Simulation summary

[r2SCAN+rVV10] anti-K2NiF4-type Ca4Bi2O(001) on cubic BaSnO3(100): interface separation energy = 1.54 J/m2, minimum atom–atom distance between film and substrate = 2.36 Å, interfacial dipole = 0.587 eV
[HSE06 with spin–orbit coupling] In0.125Al0.8125Ga0.0625N/GaN heterostructure, pseudomorphic on GaN(0001) (remark: this method failed a lab check: barrier for holes): hole barrier from the first layer into the second layer = -0.428 eV